{"compound": "freestanding Hf0.5Zr0.5O2 membrane with (100) faces and 2 cation layers, derived from the polar oIII polymorph (Pca2_1)", "system": "both faces modified, each with 2 × (2 F replacing one O) per 26 Å² cell, Hf and Zr occupying alternate planes, polar along c", "method": "r2SCAN+rVV10", "remark": "not checked against measurements", "mean cation Bader charge in cation layer 1 (counted from the polarization's positive face) [e]": 2.76, "mean cation Bader charge in cation layer 2 (counted from the polarization's positive face) [e]": 2.76}
{"compound": "a free-standing (100) film of 6 cation layers cut from non-polar orthorhombic (Pbcn) HfO2", "system": "indexed on a 4.9 × 5.7 × 5.2 Å cell, with 2 H2O taken up on each face per 30 Å² cell", "method": "r2SCAN+rVV10", "remark": "not checked against measurements", "mean cation Bader charge in cation layer 1 (counted from the surface, mean of both faces) [e]": 2.68, "mean cation Bader charge in cation layer 2 (counted from the surface, mean of both faces) [e]": 2.66, "mean cation Bader charge in cation layer 3 (counted from the surface, mean of both faces) [e]": 2.66}